Calculated properties

| crystal | system | functional | remark | result |
|---|---|---|---|---|
| the gas-phase dissociation MoF5 → MoF4 + F | - | B2GP-PLYP-D3(BJ)//ωB97X-D3(BJ) | not checked against measurements | bond strength (BDE, 0 K) 4.01 eV |
| aqueous-phase scission of the titanium–oxygen bond in Ti(OH)2F-OTi(OH)3 (a molecular model for TiO2) by H3PO4 | explicit solvation by 3 further H2O, 1 mol dm⁻³ etchant, mechanism in which the metal first coordinates the new ligand | ωB97M-V/SMD//B3LYP-D4 | this method missed its lab check; the change with temperature is unreliable; rough, as its top isn't a saddle; the metal has fewer neighbors than in many solids, so may react far more easily than its film; the metal may hold too few waters; ωB97M-V's barriers on metals are below measured ones; forms with a further bridge, which can be much lower, were left out | Gibbs energy of activation at 80 °C taken as the largest increase from the reactants or any preceding minimum on or off the reaction path 57.3 kJ/mol; per-bond log10 TST rate (rate in s⁻¹) for 1 M etchant at T = 80 °C 4.4; Gibbs energy of activation at 160 °C taken as the largest increase from the reactants or any preceding minimum on or off the reaction path 57.9 kJ/mol; per-bond log10 TST rate (rate in s⁻¹) for 1 M etchant at T = 160 °C 6.0 |